| crystal | system | method | remark | Ge 3d5/2 binding energy (referenced to the vacuum level of the adsorbate-free surface, calibrated to one measured line) [eV] | Ge 3d5/2 binding energy shift relative to the substrate peak [eV] |
|---|---|---|---|---|---|
| bare Ge(100) in the p(2×2) buckled-dimer reconstruction | surface Ge atom (bonded to 3 Ge, and to C of the adsorbate; 0.5 Å below the adsorbate-free surface's top heavy atom) beside intact adsorbed acetylacetone (enol), adsorption density 0.78 nm⁻² | PBEsol ΔSCF on r2SCAN+rVV10 geometries | a 3p hole stands in for the 3d one | 33.76 | -0.06 |